formula	space group	system	theory	remark	result	expt.
Cu2MoTe4	I-43m	-	DFT-r2SCAN	-	volume 37.9 Å³ per atom	-
Cu₂NiAl	I4/mmm	-	DFT-PBEsol	-	shear modulus 56 GPa; Young's modulus 151 GPa	-
LiAl(CO₃)₂	R3̄	-	DFT-HSE06	-	calculated least direct gap 7.35 eV	-
ZrTa₄As	P4/nmm	-	DFT-PBEsol	-	density 13.41 g/cm³; energy above competing phases 193 meV/atom; states at Fermi level 1.00 per eV per atom	-
Cu₅AuGa₂Al₄O₁₂	P2/m	N_O	r2SCAN, against HSE06's band edges	-	defect's deepest level, from the nearer band edge 0.17 eV; dopant acceptor level above the valence-band top 0.17 eV	-
Mg₁₁Zn₄TiS₁₆	P1	-	DFT-r2SCAN	the magnetic order is undecided	largest atomic moment 1.43 μB; magnetisation 0.03 T; lead of parallel spins over the best other order 0.0 meV per magnetic atom	-
HgCdSi₂As₄	P222₁	-	a fit to the RPA's screening (on r2SCAN's bands)	-	inverse range of the screening 1.20 Å⁻¹	-
Mg₄HfSn₄GeF₃₀	P1	-	derived from HSE06, and from the study of self-trapping (r2SCAN, with the carrier's self-interaction removed), with any spin-orbit correction	-	calculated band gap, with any spin-orbit shift, less the depth of the self-trapped hole's level 1.28 eV	-
Y₄GeS₄	C2/m	(201) facet	DFT-r2SCAN	-	work function 3.92 eV	-
Lu₂PtGe₆	C2/m	(111) facet	DFT-r2SCAN	-	surface energy 1.09 J/m²	-
NiSi₃	P2₁/m	(113̄) facet, spin-unpolarized	r2SCAN+rVV10	-	work function 4.80 eV	-
Zr₄Mn₃Fe₃Ni₂	P6̄m2	-	DFT-r2SCAN	-	density 7.33 g/cm³; energy above competing phases 51 meV/atom; cohesive energy 4.85 eV/atom; states at Fermi level 0.69 per eV per atom	-
Ca₂AgGaTe₄	P2₁/m	-	r2SCAN+rVV10	-	density 5.13 g/cm³; energy above competing phases 113 meV/atom; cohesive energy 3.58 eV/atom	-
TiO2	C2/m	-	DFT-r2SCAN	-	density 3.81 g/cm³; energy above competing phases 12 meV/atom; cohesive energy 6.77 eV/atom	TiO2 (phase not stated): cohesive energy = 436 kcal/mol (298 K); TiO2 (rutile, P42/mnm): density = 4.25 g/cm³ (synthetic)
Mg2CuZn3	P63/mmc	(10-10) surface	DFT-r2SCAN	-	adsorption energy of H by r2SCAN -0.21 eV; adsorption energy of CH3 by r2SCAN 0.77 eV; adsorption energy of H less that of CH3 by r2SCAN -0.98 eV	-
CoSbTe	Pmn2₁	-	DFT-r2SCAN	-	volume 20.9 Å³ per atom	-
VF5	P-4	-	r2SCAN+rVV10	-	electron self-trapping energy 1.38 eV; depth of the self-trapped electron's level 2.80 eV; self-trapping energy of an electron on a metal or metalloid 1.38 eV	-
D1a TiCu₄	-	-	DFT-r2SCAN	-	magnetic moment 0.00 μB per atom	-
YO	R3̄m	(101̄4) facet	r2SCAN+rVV10	-	surface energy 1.20 J/m²	-
RbTlCa₂Re₂O₁₀	P4/nmm	-	DFT-r2SCAN	-	shear modulus 9 GPa; Young's modulus 26 GPa	-
RaPdSi	P2₁3	(201) facet	DFT-PBEsol	-	work function 3.13 eV	-
GeF4	Cmce	-	DFT-HSE06	-	calculated least direct gap 7.06 eV; calculated band gap with spin-orbit coupling 7.06 eV	-
TmHfN₂	P6₃/mmc	-	DFT-r2SCAN	-	formation energy -1.98 eV per atom	-
BaZnAs₂	Pnma	-	r2SCAN+rVV10	-	shear modulus 31 GPa; Young's modulus 77 GPa	-